{"formula": "Sc2TiO3", "sg": "#164", "xc": "DFT (r2SCAN)", "near-Fermi-level density of states (DOS, window half-width ≈ 0.2 eV) [states/eV per atom]": 0.460}
{"formula": "Sc5SeO4", "sg": "R-3m", "xc": "optB88-vdW", "near-Fermi-level density of states (DOS, window half-width ≈ 0.2 eV) [states/eV per atom]": 0.511}
{"formula": "Hf6FeGa2", "sg": "#189", "case": "at 8 gigapascals", "xc": "vdW-DF2", "near-Fermi-level density of states (DOS, window half-width ≈ 0.2 eV) [states/eV per atom]": 1.011}
{"formula": "SrCaAu4Sn4", "sg": "#99", "xc": "DFT (r2SCAN)", "remark": "doubtful: the k-mesh, or the interpolation on it, may be too coarse", "near-Fermi-level density of states (DOS, window half-width ≈ 0.2 eV) [states/eV per atom]": 0.383}